First-principles data

HSE06 gives Ca$_{2}$CuO$_{3}$ (Immm) a net spin moment of 0.00 Bohr magnetons per atom. r²SCAN predicts that Mo$_{3}$Si$_{5}$Zn (P6$_{1}$22) has a net spin moment of 0.00 Bohr magnetons per atom. r2SCAN+U gives AlLiNiO$_{4}$ (P4$_{1}$22) a net spin moment of 0.00 Bohr magnetons per atom. r²SCAN gives Ga$_{2}$GeN$_{4}$Zn (I$\bar{4}$) a net spin moment of 0.00 Bohr magnetons per atom. PBEsol gives Cu$_{2}$Ni$_{10}$Y$_{5}$ (Imm2) a net spin moment of 0.00 Bohr magnetons per atom. r²SCAN gives AgS$_{2}$Sc (P3m1) a net spin moment of 0.00 Bohr magnetons per atom. r²SCAN predicts that Pb2Ta2O7 (P2/c) has a net spin moment of 0.00 Bohr magnetons per atom. r²SCAN predicts that B$_{2}$O$_{3}$ (Ia$\bar{3}$) has a net spin moment of 0.00 Bohr magnetons per atom. r2SCAN+rVV10 predicts that CuF$_{8}$Nb (P2$_{1}$) has a net spin moment of 0.00 Bohr magnetons per atom. r²SCAN predicts that Hf$_{4}$LiNaS$_{12}$Sc$_{2}$ (C2/m) has a net spin moment of 0.00 Bohr magnetons per atom. r²SCAN gives Ir$_{3}$MgO$_{6}$ (P2$_{1}$) a net spin moment of 0.00 Bohr magnetons per atom. r²SCAN gives AgBeNaS$_{4}$Si (Pc) a net spin moment of 0.00 Bohr magnetons per atom.